Calculated properties

Formula  Symmetry  Case  Theory  Remark  Result
ordered AlP₀.₅As₀.₂₅Sb₀.₂₅  R3m  ε_biax = +1.5% in the (0001) plane  LDA  -  calculated min. direct gap 0.644 eV
BaSrCa₂P₂O  I4mm  -1% uniaxial strain parallel to [001]  HSE  -  calculated energy band gap 1.47 eV
SrSnV₂O₈  P3̄m1  ε_biax = -1.5% in the (112̄0) plane  r²SCAN  -  calculated min. direct gap 3.803 eV
LaFe₂Ge₂  I4/mmm  +0.8% uniaxial strain parallel to [100]  GGA-PBEsol  without LO-TO splitting  ω_max(Γ) 318 1/cm
ordered Ba₀.₅Sr₀.₂₅Ca₀.₂₅S  P2/m  +2.25% uniaxial strain parallel to [100]  GGA-PBEsol  -  strain energy per atom 2.828 meV per atom; uniaxial stress σ (positive in tension) 1.451 GPa
ordered Zn₂Sn₀.₅Ge₀.₅O₄  C2/m  -  rigid-ion Morse (force field)  -  Debye temperature ΘD from the average sound velocity 473.3 K
CrGa2  P6/mmm  -  HISS  -  calculated energy band gap 0.00 eV
BaGa2O4  P21  -  r²SCAN+D4  -  orientationally averaged electronic relative permittivity εr,∞ 3.221; orientationally averaged refractive index in the long-wavelength limit 1.795
VGe2  P6222  on the lattice of TiGe2  r²SCAN  without LO-TO splitting  ω_max(Γ) 231 1/cm
K2AuCl4  P4/mmm  -  optB88-vdW  -  bulk modulus 17 GPa
CsMgSbCl₆  P312  -  DD-RSH-CAM  -  calculated energy band gap 5.88 eV
β-AgAlO₂  -  ε_biax = -2.4% in the (001) plane  GGA-PBEsol  -  lowest q = 0 optical phonon frequency ν_opt (minus sign if imaginary) 51.34 1/cm
HfNb  P21/m  -  TPSS  -  average volume per atom 19.7 Å³ per atom
MoPt3  Pm-3m  -  r²SCAN  -  magnetic moment 0.52 μ_B/atom
LaCo2B2  Fddd  on the lattice of YCo2B2  GGA-PBEsol  -  EPC constant λ 0.320; average distance an electron travels between collisions at 300 K 6.182 nm
Hf2TiCN2  I4/mmm  -  optB88-vdW  -  DOS near EF (about ±0.2 eV) 0.272 states/eV per atom
CsYCdBr₆  P312  -  GGA-PBEsol  doubtful  harmonic mean of the directional hole effective masses 3.666 m_0
HfZnCuAl  F4̄3m  -  GGA-PBEsol  -  lowest q = 0 optical phonon frequency ν_opt (minus sign if imaginary) 137.5 1/cm; EPC constant λ 0.349; average distance an electron travels between collisions at 300 K 9.122 nm
BaLaSc₂O₆  Fm3̄m  -  r²SCAN  -  calculated energy band gap 0.00 eV
K₃H₂F  P3̄m1  -  PBEsol+D3(BJ)-ATM  -  lowest q = 0 optical phonon frequency ν_opt (minus sign if imaginary) 80.76 1/cm; orientationally averaged electronic relative permittivity εr,∞ 2.571; orientationally averaged refractive index in the long-wavelength limit 1.603; Δn (ne − no) -0.018
B₃As₂N  Cmc2₁  -  LDA  doubtful: it includes the strain energy of another functional's geometry  energy of mixing ΔE_mix (reference states: BN and BAs, both in space group P63mc) 318.7 meV per atom
BaZnSiGe₂  I4mm  -  r²SCAN  -  ΔHf -0.31 eV per atom
Ba2Bi2O2S3  C2/m  -2.25% biaxial strain in the (100) plane, other dimensions held  HSE  -  calculated energy band gap 2.30 eV
spinel CdAl₂O₄  -  shear strain of +1.5% between the [110] and [001] directions  HSE  -  calculated min. direct gap 4.416 eV